{"compound": "amorphous SiO2 with 4.1 OH per nm²", "system": "reaction O-H* + Si(OEt)4 → O-Si(OEt)3* + EtOH (first ligand exchange), 1.45 nm² cell", "method": "transition-state theory on ωB97M-V//r²SCAN+rVV10", "remark": "r2SCAN+rVV10 missed its lab check on barriers; one patch of a glass that a learned potential made", "log10 of the surface reaction rate constant in s⁻¹, starting from the adsorbed state, at 100 °C": -6.0, "log10 of the surface reaction rate constant in s⁻¹, starting from the adsorbed state, at 200 °C": -2.1, "log10 of the surface reaction rate constant in s⁻¹, starting from the adsorbed state, at 300 °C": 0.5, "log10 of the surface reaction rate constant in s⁻¹, starting from the adsorbed state, at 400 °C": 2.3}
{"compound": "otherwise H-covered Si0.5Ge0.5(001)-2×1, strained to the lattice of Si (−2.0%)", "system": "reaction SiHCl3(g) → SiHCl2* + Cl* (dissociative adsorption) at the two atoms of one dimer (bare Ge and bare Ge), 2.36 nm² cell", "method": "transition-state theory on HSE06-D3(BJ)//r²SCAN+rVV10", "remark": "r2SCAN+rVV10 missed its lab check on barriers; one random arrangement of the alloy", "log10 of the surface reaction rate constant in s⁻¹, starting from the adsorbed state, at 800 °C": 9.3, "log10 of the surface reaction rate constant in s⁻¹, starting from the adsorbed state, at 1000 °C": 9.7}
{"compound": "mixed OH- and H-terminated Si(100)-(2×1), one of each on every dimer, OH all on one side of the dimer row", "system": "reaction O-H* + O-AlCl2* → (O)2AlCl* + HCl (later ligand exchange; following O-H* + AlCl3 → O-AlCl2* + HCl; the grafted Al is bonded to one O and one OH of the surface), periodic surface cell, 1.18 nm²", "method": "transition-state theory on ωB97M-V//r²SCAN+rVV10 with a CCSD(T) cluster correction", "remark": "r2SCAN+rVV10 missed its lab check on barriers; the products lie above the transition state", "log10 of k in 1/s for the activated step at a temperature of 100 °C": -0.9, "log10 of k in 1/s for the activated step at a temperature of 200 °C": 2.0, "log10 of k in 1/s for the activated step at a temperature of 300 °C": 3.9, "log10 of k in 1/s for the activated step at a temperature of 400 °C": 5.3}